DFT results

Compound, Space group, Case, Method, Remark, Defect formation energy [eV]
InZnPd₂, "P4/mmm, tetragonal", "V_In× defect, 32-atom cell, from the pure elements", PBEsol, -, 1.23
Al₈NP₇, "P4̄m2, tetragonal", "V_Al× defect (next to 4 P), 64-atom cell, from the pure elements", MS2, doubtful: it includes the strain energy of another functional's geometry, 5.57
AgAuYCa, "F4̄3m, cubic", "Ag_Au× defect, 32-atom cell, from the pure elements", HSE06, doubtful: it includes the strain energy of another functional's geometry, 1.09
SnZn₃Pt₄Ca₂, "P4̄m2, tetragonal", "V_Ca× defect, 30-atom cell, from the pure elements", r2SCAN, -, 3.81
Sc₈Te, "P6̄2m, hexagonal", "Bᵢ× defect, 27-atom cell, Sc-rich", PBEsol, -, -0.04
WMo3C2, P2, "neutral O interstitial, 24-atom cell, from the pure elements", mBEEF, doubtful: it includes the strain energy of another functional's geometry, 0.07
Al₇GaP₈, "P4̄2m, tetragonal", "V_Al× defect (site 2 of 4), 64-atom cell, from the pure elements", PBEsol, -, 5.19
Mo₂SSe₃, "P3m1, trigonal", "V_Se× defect (site 3 of 3), 24-atom cell, from the pure elements", PET-OMat-S+D3(BJ) (machine-learned potential), -, 3.11
SrGaBi, Pnma, "neutral Ga-on-Bi antisite, 24-atom cell, from the pure elements", optB88-vdW, doubtful: it includes the strain energy of another functional's geometry, 1.03
GeSi₃, "P31m, trigonal", "Liᵢ× defect, 72-atom cell, Si-rich", HSE06, doubtful: it includes the strain energy of another functional's geometry, 0.49
Ni2CuIn, I-4m2, "neutral Ni vacancy (site 2 of 2), 32-atom cell, from the pure elements", PBEsol, -, 0.60
FeB-type CuY, -, "Cuᵢ× defect, 32-atom cell, Cu-rich", r2SCAN, -, 1.02
La₂BaS₄, "Cmcm, orthorhombic", "Fᵢ× defect, 28-atom cell, from the pure elements", PBEsol, -, -2.14
ZnLa₂Ca, "P4/mmm, tetragonal", "V_La× defect, 32-atom cell, from the pure elements", optPBE-vdW, doubtful: it includes the strain energy of another functional's geometry, 1.50
Ga3BAs4, P3m1, "neutral H interstitial, 32-atom cell, from the pure elements", PBEsol, -, 0.04
Ga₂Mo₃VC₂, "P3m1, trigonal", "Mo_V× defect, 32-atom cell, from the pure elements", r2SCAN, -, 0.94